Calculated properties

Calculations on PbSi2GeSn2 [P3m1] with PBE+SOC (remark: doubtful: it includes the strain energy of another functional's geometry) yield an energy of mixing from Si3GeSn2 and Pb3GeSn2 in the P3m1 structure of 64.46 meV/atom.